Calculations on TaMo5Pt2 (P-4m2) with HSE06 (remark: doubtful: it includes the strain energy of another functional's geometry) yield an enthalpy of formation of -0.17 eV per atom.

Calculations on BaSrCdB2O6 (Cm) with HSE06 yield an enthalpy of formation of -2.55 eV per atom.

With LDA, we obtain for Rb3Li2I5 (Immm) (remark: doubtful: it includes the strain energy of another functional's geometry) an enthalpy of formation of -1.63 eV per atom.

With PBEsol, we obtain for SrMg4 (I4/m) an enthalpy of formation of -0.01 eV per atom.

Calculations on Mg5SSe4 (I4/mmm, no. 139) with PBEsol yield an enthalpy of formation of -1.30 eV per atom.

Calculations on AgAl2RuTi2 (P-6m2, no. 187) with PET-OMAD-S (machine-learned potential) yield an enthalpy of formation of -0.35 eV per atom.

With LDA, we obtain for Al3As2Bi2Ga (P3m1, no. 156) an enthalpy of formation of -0.10 eV per atom.

Calculations on NaGaGeSe2S2 (C2) with PET-OMAD-S (machine-learned potential) yield an enthalpy of formation of -0.64 eV per atom.

With HSE06, we obtain for Ga2SSe2 (Cm, no. 8) an enthalpy of formation of -0.72 eV per atom.

With r²SCAN+SOC, we obtain for AgLi3Lu3Zn2 (P-62m, no. 189) an enthalpy of formation of -0.17 eV per atom.

With r²SCAN+rVV10, we obtain for Ir2Nb3Zr3 (R32, no. 155) (remark: doubtful: it includes the strain energy of another functional's geometry) an enthalpy of formation of -0.48 eV per atom.

Calculations on SnV6W (Pm-3, no. 200) with PBEsol yield an enthalpy of formation of -0.06 eV per atom.